Computed values

SnNbTi2 in Fm-3m, cubic by DFT (PBEsol) → volume 17.3 Å³/atom